Simulation summary

a-InGaZnO4, In atom (neighbours O at 2.09, 2.09, 2.15, 2.17 and 2.23 Å; nearest metal Ga at 3.20 Å; 2.42 Å from the defect) at interstitial H (charge +1; as a hydroxyl; nearest metals In at 2.4 Å, In at 2.6 Å, Ga at 2.9 Å, In at 3.0 Å and Ga at 3.1 Å) by HSE06 on r2SCAN geometries (remark: such values missed their lab check, which had only other elements; a learned potential made the glass; the sign means little, as η is near 1) => nuclear quadrupole interaction constant C_Q(¹¹⁵In) -247 MHz, EFG tensor asymmetry 0.90